HSE06 on r²SCAN geometries gives a Zn atom (bonded to 3 O; 2.67 Å from the defect) at interstitial H (charge -1; as a hydroxyl; nearest metals Ga at 2.4 Å, Zn at 2.7 Å, In at 2.7 Å, In at 2.9 Å and Ga at 2.9 Å) in reduced-density amorphous InGaZnO4 (ρ = 4.75 g cm⁻³) (remark: such values missed their lab check; a learned potential made the glass; it may ionize in a larger cell; metals trap two of the electrons, and in HSE06 such forms are almost never as stable as charge +1) a QCC C_Q for Zn-67 of 49.1 MHz.

LAK on r²SCAN geometries gives a Zn atom (neighbours O at 1.95, 2.00 and 2.21 Å; H at 1.58 Å; nearest metal Ga at 3.11 Å; 1.58 Å from the defect) at interstitial H (charge -1; as H on metal; nearest metals Zn at 1.6 Å, Ga at 2.2 Å, Ga at 2.4 Å, Ga at 2.9 Å and Ga at 3.0 Å) in amorphous GaZnO_x (Ga/Zn = 1/1) (remark: such values missed their lab check; a learned potential made the glass; usually not the lowest form at this charge) a QCC C_Q for Zn-67 of 29.9 MHz and an electric-field-gradient (EFG) asymmetry η of 0.82.

HSE06 on r²SCAN geometries predicts that a Zn atom (bonded to 4 O at 1.94 to 2.15 Å) in a-InGaZnO (In:Ga:Zn = 10:1:1) (defect-free, quenched sample 2) (remark: such values missed their lab check; a learned potential made the glass) has a QCC C_Q for Zn-67 of 37.8 MHz.

HSE06 on r²SCAN geometries predicts that a Zn atom (bonded to 4 O; 2.13 Å from the defect) at an O vacancy holding one H (charge -1; as H on metal; the missing O was bonded to 2 In and 1 Zn; nearest metals In at 1.9 Å, Zn at 2.1 Å, In at 2.2 Å, In at 3.2 Å and Zn at 3.6 Å) in amorphous InZnO_x (In/Zn = 1/1) (remark: such values missed their lab check; a learned potential made the glass; the structure isn't a minimum in HSE06; it may ionize in a larger cell; metals trap two of the electrons, and in HSE06 such forms are almost never as stable as charge +1) has a QCC C_Q for Zn-67 of 17.7 MHz.

HSE06 on r²SCAN geometries gives a Zn atom (bonded to 4 O; to 5 O without the defect; 2.81 Å from the defect) at interstitial H (charge -1; as H on metal; nearest metals In at 1.9 Å, In at 2.0 Å, Zn at 2.8 Å, In at 2.9 Å and Ga at 3.2 Å) in amorphous In-Ga-Zn oxide (In:Ga:Zn = 1:4:1) (remark: such values missed their lab check; a learned potential made the glass; usually not the lowest form at this charge) a QCC C_Q for Zn-67 of 23.8 MHz.

LAK on r²SCAN geometries predicts that a Zn atom (bonded to 4 O; 2.90 Å from the defect) at interstitial H (charge -1; as a hydroxyl; nearest metals Zn at 2.4 Å, In at 2.5 Å, Zn at 2.7 Å, Zn at 2.7 Å and In at 2.9 Å) in a-InGaZnO (In:Ga:Zn = 2:1:2) (remark: such values missed their lab check; a learned potential made the glass; metals trap two of the electrons, and in HSE06 such forms are almost never as stable as charge +1; includes a lasting rearrangement of the glass) has a QCC C_Q for Zn-67 of -9.8 MHz.

HSE06 on r²SCAN geometries predicts that a Zn atom (bonded to 4 O; 2.66 Å from the defect) at interstitial H (charge -1; as H on metal; nearest metals Zn at 1.7 Å, Zn at 1.7 Å, Zn at 2.6 Å, Zn at 2.6 Å and Zn at 2.7 Å) in amorphous In-Zn oxide (In:Zn = 1:3) (remark: such values missed their lab check; a learned potential made the glass; usually not the lowest form at this charge) has a QCC C_Q for Zn-67 of 14.7 MHz.

DFT (r2SCAN) predicts that a Zn atom (bonded to 4 O; 2.89 Å from the defect) at an O vacancy (charge +2; the missing O was bonded to 2 In and 1 Zn; nearest metals In at 2.6 Å, In at 2.6 Å, Zn at 2.9 Å, Ga at 3.1 Å and In at 3.5 Å) in a-InGaZnO (In:Ga:Zn = 3:1:1) (remark: such values missed their lab check; a learned potential made the glass; includes a lasting rearrangement of the glass) has a QCC C_Q for Zn-67 of -19.6 MHz and an electric-field-gradient (EFG) asymmetry η of 0.64.

HSE06 on r²SCAN geometries predicts that a Zn atom (neighbours O at 1.95, 1.98, 2.02 and 2.10 Å; nearest metal Ga at 2.97 Å; 3.84 Å from the defect) at interstitial H (charge +1; as a hydroxyl; nearest metals Ga at 2.4 Å, In at 2.5 Å, Ga at 2.5 Å, Zn at 2.6 Å and Ga at 2.9 Å) in a-InGaZnO (In:Ga:Zn = 2:2:1) (remark: such values missed their lab check; a learned potential made the glass) has a QCC C_Q for Zn-67 of 26.9 MHz and an electric-field-gradient (EFG) asymmetry η of 0.72.

LAK on r²SCAN geometries gives a Zn atom (bonded to 4 O; 3.49 Å from the defect) at an O vacancy holding one H (charge -1; as H on metal; the missing O was bonded to 1 In, 1 Ga and 2 Zn; nearest metals Zn at 1.4 Å, Ga at 1.6 Å, Zn at 2.3 Å, In at 2.4 Å and Ga at 3.4 Å) in a-InGaZnO (In:Ga:Zn = 1:3:2) (remark: such values missed their lab check; a learned potential made the glass; it may ionize in a larger cell; metals trap two of the electrons, and in HSE06 such forms are almost never as stable as charge +1) a QCC C_Q for Zn-67 of 20.1 MHz.

LAK on r²SCAN geometries predicts that a Zn atom (bonded to 3 O; to 4 O without the defect; 2.45 Å from the defect) at an O vacancy (charge 0; the missing O was bonded to 1 In, 1 Ga and 1 Zn; nearest metals Ga at 1.7 Å, In at 1.8 Å, Zn at 2.5 Å, Zn at 3.3 Å and Zn at 3.5 Å) in amorphous In-Ga-Zn oxide (In:Ga:Zn = 1:3:6) (remark: such values missed their lab check; a learned potential made the glass) has a QCC C_Q for Zn-67 of 45.5 MHz.

DFT (r2SCAN) gives a Zn atom (bonded to 4 O; 3.80 Å from the defect) at an O vacancy (charge +2; the missing O was bonded to 1 In and 3 Zn; nearest metals In at 2.1 Å, Zn at 2.3 Å, Zn at 2.5 Å, Zn at 2.8 Å and Ga at 3.4 Å) in amorphous In-Ga-Zn oxide (In:Ga:Zn = 1:1:2) (remark: such values missed their lab check; a learned potential made the glass) a QCC C_Q for Zn-67 of 20.6 MHz and an electric-field-gradient (EFG) asymmetry η of 0.56.